With HSE06, we obtain for Pb2SbAs3O12 (P312) (remark: doubtful: it includes the strain energy of another functional's geometry) a mixing enthalpy with respect to P-31m PbAs2O6 and P-31m PbSb2O6 of 19.56 meV atom⁻¹.